Calculations on CsAgRuBr₆ in P312 with TASK yield a magnetic moment of 0.22 Bohr magnetons per atom. Calculations on Ti3TaGa2N2 in P3m1 with r²SCAN yield a D(E) averaged from about 0.4 eV below to about 0.4 eV above EF of 0.424 states/eV per atom. Calculations on a neutral Cu vacancy in Pt2NiCuAl2 in R3m (24-atom cell) with GGA-PBEsol yield a D(E) averaged from about 0.4 eV below to about 0.4 eV above EF of 0.588 states/eV per atom. Calculations on MgAgInTe₃ in P1 with GGA-PBEsol yield an average volume per atom of 33.2 Å³ per atom. Calculations on ordered Mn₂CoSi₀.₇₅Ge₀.₂₅ in P4̄3m with GGA-PBEsol yield a D(E) averaged from about 0.4 eV below to about 0.4 eV above EF of 0.731 states/eV per atom, an electron spin polarization in an energy window around EF of 67.89 % and a largest local magnetic moment (spin contribution) of 2.582 μ_B. Calculations on SrMg₂PtGa(100) surface in I4mm (thickness t = 8.7 Å) with rev-vdW-DF2 (remark: doubtful: it includes the strain energy of another functional's geometry) yield a surface energy γ of 0.96 J/m^2. Calculations on TiCoSi(010) surface in P2₁/m (thickness t = 5.5 Å) with r²SCAN yield a D(E) averaged from about 0.2 eV below to about 0.2 eV above EF of 0.918 states/eV per atom. Calculations on a (110) film of WMoGe4 (about 9 Å thick, with Ta for the outermost Mo) with GGA-PBEsol yield a D(E) averaged from about 0.2 eV below to about 0.2 eV above EF of 0.680 states/eV per atom. Calculations on the (10-10) surface of Mg2RuGa in P63/mmc (7.5 Å film) with GGA-PBEsol yield a D(E) averaged from about 0.2 eV below to about 0.2 eV above EF of 0.512 states/eV per atom. Calculations on MnNi₃Zn₂(101̄0) surface in P3̄m1 (thickness t = 3.5 Å) with HSE yield a magnetic moment of 0.95 Bohr magnetons per atom. With GGA-PBEsol, we obtain for Sr₃In₂P₄ in Pnnm an average volume per atom of 26.1 Å³ per atom. Calculations on WRuNi2 in P4/mmm with HSE yield a computed bandgap energy of 0.00 eV.